Q: What does ωB97X-D3(BJ) give for gaseous TeO2Cl⁻ (singlet, anion of: chlorodioxotellurium)?
A: The harmonic wavenumber (mode 1 of 6 in ascending order) is 162 cm-1, the harmonic wavenumber (mode 2 of 6 in ascending order) is 194 cm-1, the harmonic wavenumber (mode 3 of 6 in ascending order) is 283 cm-1, the harmonic wavenumber (mode 4 of 6 in ascending order) is 308 cm-1, the harmonic wavenumber (mode 5 of 6 in ascending order) is 874 cm-1 and the harmonic wavenumber (mode 6 of 6 in ascending order) is 875 cm-1.